{"compound": "gaseous WCl6", "system": "name: tungsten hexachloride", "method": "r2SCAN-D4//ωB97X-D3(BJ)", "remark": "not checked against measurements", "vertical ionisation energy (VIE) [eV]": 10.53, "adiabatic ionisation energy [eV]": 10.06, "EA_v [eV]": 3.58, "adiabatic electron affinity (AEA) [eV]": 3.84, "VDE of the anion [eV]": 3.88}
{"compound": "gaseous In(vinyl)2", "system": "name: divinylindium", "method": "CCSD(T)//ωB97X-D3(BJ)", "remark": "not checked against measurements", "vertical ionisation energy (VIE) [eV]": 6.99, "adiabatic ionisation energy [eV]": 5.98, "EA_v [eV]": 1.08, "adiabatic electron affinity (AEA) [eV]": 1.64, "VDE of the anion [eV]": 1.94}
{"compound": "gaseous AlF3", "system": "name: aluminium trifluoride", "method": "B2GP-PLYP-D3(BJ)//ωB97X-D3(BJ)", "vertical ionisation energy (VIE) [eV]": 15.02, "adiabatic ionisation energy [eV]": 14.39}
{"compound": "gaseous BMe2(O2CH)", "system": "name: (formato)dimethylborane", "method": "B2GP-PLYP-D3(BJ)//ωB97X-D3(BJ)", "remark": "not checked against measurements", "vertical ionisation energy (VIE) [eV]": 11.05, "adiabatic ionisation energy [eV]": 9.86}
{"compound": "gaseous NbCl5(AsH3)", "system": "name: (arsine)pentachloroniobium", "method": "r2SCAN-D4//ωB97X-D3(BJ)", "remark": "not checked against measurements", "vertical ionisation energy (VIE) [eV]": 9.87, "EA_v [eV]": 2.38, "adiabatic electron affinity (AEA) [eV]": 2.82, "VDE of the anion [eV]": 2.97}
{"compound": "gaseous MoO2Cl2(SMe2)", "system": "name: dichloro(dimethyl sulfide)dioxomolybdenum", "method": "PBE0-D3(BJ)//ωB97X-D3(BJ)", "remark": "not checked against measurements", "vertical ionisation energy (VIE) [eV]": 9.86, "IE_ad (rearranged cation structure) [eV]": 8.33, "EA_v [eV]": 1.72, "adiabatic electron affinity (AEA) [eV]": 2.25, "VDE of the anion [eV]": 2.60}
{"compound": "gaseous SnO(OH)", "system": "name: hydroxooxotin", "method": "PBE0-D3(BJ)//ωB97X-D3(BJ)", "remark": "not checked against measurements", "vertical ionisation energy (VIE) [eV]": 10.10, "IE_ad (rearranged cation structure) [eV]": 8.79, "EA_v [eV]": 2.33, "adiabatic electron affinity (AEA) [eV]": 2.63, "VDE of the anion [eV]": 2.84}
{"compound": "gaseous BeMe2", "system": "name: dimethylberyllium", "method": "ωB97M-V//ωB97X-D3(BJ)", "remark": "not checked against measurements", "vertical ionisation energy (VIE) [eV]": 10.53, "adiabatic ionisation energy [eV]": 9.98}
{"compound": "gaseous TaHCl2", "system": "name: dichlorohydridotantalum", "method": "CCSD(T)//ωB97X-D3(BJ)", "remark": "not checked against measurements", "vertical ionisation energy (VIE) [eV]": 8.05, "adiabatic ionisation energy [eV]": 7.85, "EA_v [eV]": 1.10}
{"compound": "gaseous SO2Cl", "system": "name: chlorodioxosulfur", "method": "r2SCAN-D4//ωB97X-D3(BJ)", "remark": "not checked against measurements", "vertical ionisation energy (VIE) [eV]": 11.05, "adiabatic ionisation energy [eV]": 10.00, "EA_v [eV]": 2.89, "VDE of the anion [eV]": 4.44}
{"compound": "gaseous RhCl(PF3)2", "system": "name: chlorobis(trifluorophosphine)rhodium", "method": "PBE0-D3(BJ)//ωB97X-D3(BJ)", "remark": "not checked against measurements", "vertical ionisation energy (VIE) [eV]": 9.24, "adiabatic ionisation energy [eV]": 8.84, "EA_v [eV]": 1.81, "adiabatic electron affinity (AEA) [eV]": 2.59, "VDE of the anion [eV]": 3.30}
{"compound": "gaseous Ru(CO)4(NH3)", "system": "name: amminetetracarbonylruthenium", "method": "PBE0-D3(BJ)//ωB97X-D3(BJ)", "remark": "not checked against measurements", "vertical ionisation energy (VIE) [eV]": 7.81, "adiabatic ionisation energy [eV]": 6.84, "EA_v [eV]": 0.56, "EA (adiabatic, anion made up of loosely associated fragments) [eV]": 1.22, "VDE (fragmented anion, loosely held together) [eV]": 2.65}
{"compound": "gaseous InMe(OEt)", "system": "name: ethoxo(methyl)indium", "method": "r2SCAN-D4//ωB97X-D3(BJ)", "remark": "not checked against measurements", "vertical ionisation energy (VIE) [eV]": 7.36, "adiabatic ionisation energy [eV]": 6.47, "EA_v [eV]": 1.22, "adiabatic electron affinity (AEA) [eV]": 1.65, "VDE of the anion [eV]": 1.95}
{"compound": "gaseous AsOI2", "system": "name: diiodooxoarsenic", "method": "PBE0-D3(BJ)//ωB97X-D3(BJ)", "remark": "not checked against measurements", "vertical ionisation energy (VIE) [eV]": 9.25, "IE_ad (rearranged cation structure) [eV]": 8.34, "adiabatic electron affinity (AEA) [eV]": 3.99}
{"compound": "gaseous TaCl2I", "system": "name: dichloroiodotantalum", "method": "PBE0-D3(BJ)//ωB97X-D3(BJ)", "remark": "not checked against measurements; a ground state's spin is unsure", "vertical ionisation energy (VIE) [eV]": 7.52, "adiabatic ionisation energy [eV]": 7.33, "adiabatic electron affinity (AEA) [eV]": 1.62}
{"compound": "gaseous BMe2(OiPr)", "system": "name: isopropoxydimethylborane", "method": "PBE0-D3(BJ)//ωB97X-D3(BJ)", "remark": "not checked against measurements", "vertical ionisation energy (VIE) [eV]": 9.87, "adiabatic ionisation energy [eV]": 9.17}
{"compound": "gaseous MoCl3(OEt)", "system": "name: trichloro(ethoxo)molybdenum", "method": "PBE0-D3(BJ)//ωB97X-D3(BJ)", "remark": "not checked against measurements", "vertical ionisation energy (VIE) [eV]": 8.28, "adiabatic ionisation energy [eV]": 7.92, "EA_v [eV]": 1.34, "adiabatic electron affinity (AEA) [eV]": 2.28, "VDE of the anion [eV]": 3.15}
{"compound": "gaseous AlCl2(OMe)", "system": "name: dichloro(methoxo)aluminium", "method": "CCSD(T)//ωB97X-D3(BJ)", "remark": "not checked against measurements", "vertical ionisation energy (VIE) [eV]": 11.29, "adiabatic ionisation energy [eV]": 10.47, "adiabatic electron affinity (AEA) [eV]": 0.91, "VDE of the anion [eV]": 2.43}
{"compound": "gaseous BHEt", "system": "name: ethylhydridoboron", "method": "B2GP-PLYP-D3(BJ)//ωB97X-D3(BJ)", "remark": "not checked against measurements", "vertical ionisation energy (VIE) [eV]": 7.85}
{"compound": "gaseous NbF3", "system": "name: niobium trifluoride", "method": "PBE0-D3(BJ)//ωB97X-D3(BJ)", "remark": "not checked against measurements; a ground state's spin is unsure", "vertical ionisation energy (VIE) [eV]": 8.80, "adiabatic ionisation energy [eV]": 8.33, "EA_v [eV]": 0.88, "adiabatic electron affinity (AEA) [eV]": 0.92, "VDE of the anion [eV]": 1.02}
{"compound": "gaseous SnHBr2", "system": "name: dibromohydridotin", "method": "r2SCAN-D4//ωB97X-D3(BJ)", "remark": "not checked against measurements", "vertical ionisation energy (VIE) [eV]": 8.80, "adiabatic ionisation energy [eV]": 8.05, "EA_v [eV]": 2.44, "adiabatic electron affinity (AEA) [eV]": 3.19, "VDE of the anion [eV]": 3.50}
{"compound": "gaseous BHCl2", "system": "name: dichloroborane", "method": "CCSD(T)//ωB97X-D3(BJ)", "vertical ionisation energy (VIE) [eV]": 12.03, "adiabatic ionisation energy [eV]": 11.46}
{"compound": "gaseous SiI2", "system": "name: diiodosilylene", "method": "CCSD(T)//ωB97X-D3(BJ)", "vertical ionisation energy (VIE) [eV]": 8.89, "adiabatic ionisation energy [eV]": 8.68}
{"compound": "gaseous MoHF2", "system": "name: difluorohydridomolybdenum", "method": "r2SCAN-D4//ωB97X-D3(BJ)", "remark": "not checked against measurements", "vertical ionisation energy (VIE) [eV]": 9.20, "adiabatic ionisation energy [eV]": 8.90, "EA_v [eV]": 0.73, "adiabatic electron affinity (AEA) [eV]": 1.30, "VDE of the anion [eV]": 2.06}